Calculated properties

Formula	Space group	Theory	Reciprocal of the direction-averaged inverse hole effective mass [m_e]
Al₂Sc₃N₅	Immm, #71	DFT-LDA	0.399